{"compound": "Si(100)-(2×1), with one H on each dimer atom", "system": "reaction Si-H* + Ru(cymene)(chd) → Si-Ru(chd)(cymene·H)* (Ru(cymene)(chd) = (1,3-cyclohexadiene)(p-cymene)ruthenium), 1.18 nm² cell", "method": "rev-vdW-DF2//r²SCAN+rVV10", "remark": "not checked against measurements; the product is barely a minimum", "final-state energy with products adsorbed, relative to reactants at infinite separation [eV]": 0.34}
{"compound": "gas-phase reaction CH3CH(CH3)CH2CH(CH3)CH3 → CH3CH(CH3)CH2CHCH3 + CH3", "method": "a collision-limit estimate on PBE0-D3(BJ) with Lindemann falloff", "remark": "not checked against measurements", "decadic logarithm of the maximum rate coefficient in s⁻¹ at 300 °C in 100 Pa of N2": -11.9}
{"compound": "shorted SrRuO3(001)/BaTiO3(001)/SrRuO3(001) MFM stack (tetragonal P4mm ferroelectric, SrO electrode termination)", "system": "17 cation planes thick, ending in TiO2, cubic perovskite SrRuO3 strained to fit the film, abrupt single-domain model, with Zr in place of all the outermost cations at its top interface", "method": "PBEsol on r²SCAN+rVV10 geometries", "remark": "not checked against measurements", "[E(P↑) − E(P↓)]/A [J/m²]": 0.01}
{"compound": "gaseous In(NMe2)2⁺", "system": "singlet, cation of: bis(dimethylamido)indium", "method": "r²SCAN-D4//ωB97X-D3(BJ)", "remark": "a ground state's spin is unsure", "singlet–triplet splitting ΔEST (triplet minus singlet, no ZPE) [eV]": -0.07}
{"compound": "a free-standing (0001) film of 6 cation layers cut from wurtzite (P63mc) ZnO", "system": "2×2 cell, with 2 × (F⁻ added on the positive face and H⁺ added on the negative face) per 36 Å² cell", "method": "LDA on r²SCAN+rVV10 geometries", "remark": "not checked against measurements; rough, as the bare film leaves this phase", "ΔE per surface charge pair added by HF uptake, vs. the bare slab (negative if favorable) [eV]": -2.477}
{"compound": "reaction Al(hfac)Cl* → AlCl* + hfac* on Al-terminated θ-CuAl2(001)", "system": "hfac: hexafluoroacetylacetonate", "method": "harmonic transition-state theory on rev-vdW-DF2", "remark": "this method missed its lab check on barriers; DFT didn't follow the whole path", "log10(k1/s⁻¹), forward step, T = 200 °C": 4.5, "log10(k1/s⁻¹), forward step, T = 300 °C": 6.0, "log10(k1/s⁻¹), forward step, T = 400 °C": 7.0}
{"compound": "a 4-atom Al cluster on Ru(0001)", "system": "lowest form found, unreacted with the surface", "method": "PBEsol", "remark": "the same calculation in r2SCAN+rVV10 missed its lab check; a larger cell may hold a lower, longer shape", "energy gain per atom on clustering of isolated adatoms (positive if clustering is favourable) [eV]": 0.17, "dissociation energy for loss of one atom as an isolated adatom [eV]": 0.15, "E_form per atom (vs. bulk metal) [eV]": -0.86, "per-atom atomisation energy of the adsorbed cluster into gas-phase atoms, leaving the clean slab [eV]": 4.67, "binding energy relative to separate adsorbed clusters of 2 and 2 atoms (positive if bound) [eV]": 0.65}
{"compound": "amorphous mixed oxide of indium, gallium and zinc in the atomic proportions 3:1:1", "system": "O atom (neighbours Ga at 1.92 Å (which has 4 O), Zn at 1.99 Å (4 O), In at 2.15 Å (5 O), In at 2.48 Å (6 O); 2.55 Å from the defect) at an O vacancy (charge 0; the missing O was bonded to 2 In, 1 Ga and 1 Zn; nearest metals In at 1.4 Å, Ga at 1.7 Å, Zn at 2.5 Å, In at 2.5 Å and In at 3.7 Å), 1 eV broadening, energy scale calibrated to ZnO's measured peak", "method": "LAK with a full core hole on r²SCAN geometries", "remark": "not checked against measurements; a learned potential made the glass", "O K-edge absorption cross section at the 1st of 3 peaks [Mb]": 1.16, "O K-edge absorption cross section at the 2nd of 3 peaks [Mb]": 0.77, "O K-edge XANES peak cross-section (peak 3 of 3) [Mb]": 0.44}
{"compound": "F-43m SiGe with [Sb_Ge] = 1.5×10²¹ cm⁻³ (6.25% of Ge sites)", "system": "ordered alloy, periodic array of neutral dopants, at the undoped r2SCAN lattice, no spin-orbit coupling", "method": "HSE06 on r²SCAN geometries", "remark": "not checked against measurements", "Fermi-surface band velocity as a fraction of the undoped band's, corrected for folding by the dopant superlattice": 1.02, "spectral weight of the band crossing EF after unfolding [%]": 96, "Sb character of the band at the Fermi surface [%]": 8.1, "projected weight of the undoped band on the atom to be replaced, at the Fermi surface [%]": 3.3}
{"compound": "the gas-phase dissociative ionization e⁻ + dmap → (CH3)2NCH2CHCH3 + O⁺ + 2 e⁻", "system": "parent molecule: 1-dimethylamino-2-propoxyl radical", "method": "ωB97M-V//ωB97X-D3(BJ)", "remark": "not checked against measurements; unsure, as CCSD(T) disagrees", "thermochemical threshold Eth(0 K) [eV]": 17.86}
{"compound": "(101) surface of α-cristobalite SiO2 with a single-silanol density of 4.9 nm⁻²", "system": "C atom (in C7H11HfN; bonded to 3 H and N; one of 2 alike) of the adsorbed product of the step O-Hf(C5H5)(NMe2)2* + H → O-Hf(C5H5)(NMe2)* + HNMe2 (earlier: HfCp(NMe2)3 binds at O-H and loses NMe2 as HNMe2), coverage 0.61 per nm²", "method": "HSE06 ΔSCF on r²SCAN+rVV10 geometries", "remark": "its lab check passed, but had no case like this; the product may have lower forms", "C 1s binding energy (referenced to the vacuum level of the adsorbate-free surface, calibrated to one measured line) [eV]": 290.45}
{"compound": "dissociation of adsorbed C6H6 into adsorbed cyclo[CCHCHCHCHCH] and adsorbed H on Ir(211)", "method": "optB88-vdW//rev-vdW-DF2", "remark": "not checked against measurements", "ΔE_rxn (species adsorbed separately) [eV]": 0.28}
{"compound": "amorphous mixed oxide of indium, gallium and zinc in the atomic proportions 5:1:6", "system": "O atom (bonded to 1 In, 1 Ga and 1 Zn; 3.48 Å from the defect) at interstitial H (charge +1; as a hydroxyl; nearest metals Zn at 2.5 Å, Zn at 2.6 Å, In at 2.7 Å, In at 3.0 Å and Zn at 3.3 Å)", "method": "HSE06 on r²SCAN geometries", "remark": "such values missed their lab check; a learned potential made the glass", "¹⁷O NMR quadrupolar coupling parameter C_Q [MHz]": 3.85}
{"compound": "an isolated pair of neutral Cl and Rh atoms", "system": "lowest electronic state found, classical scattering by the repulsive part of the potential, by centre-of-mass energy", "method": "scalar-relativistic CCSD(T)", "remark": "not checked against measurements", "σm at 100 eV [Å²]": 3.70, "σm at 300 eV [Å²]": 2.35, "σm at 1000 eV [Å²]": 1.25, "σm at 3000 eV [Å²]": 0.609}
{"compound": "gaseous ZrS2", "system": "name: zirconium disulfide", "method": "ωB97M-V//ωB97X-D3(BJ)", "Zr 5s AO contribution to the excess-electron MO (optimized anion) [%]": 56, "Zr 4d AO contribution to the excess-electron MO (optimized anion) [%]": 29, "proportion of the added electron's orbital lying outside the occupied shells of the free atoms at the optimized anion geometry [%]": 10, "√⟨r²⟩ of the excess-electron orbital at the anion's equilibrium structure [Å]": 2.0}
{"compound": "decomposition of adsorbed CNH to adsorbed NH and adsorbed atomic carbon on Co/Si-terminated CoSi(100)", "method": "RPBE//rev-vdW-DF2", "intrinsic activation energy of the surface step, from the adsorbed reactant [eV]": 2.24}